First-principles data

## ZnHg6Te7 (#160)
PET-OMAD-S (machine-learned potential) results
E_form: -0.16 eV/atom

## Cs2BaZn2Se4 (#12)
PET-OMAD-S (machine-learned potential) results
E_form: -1.18 eV/atom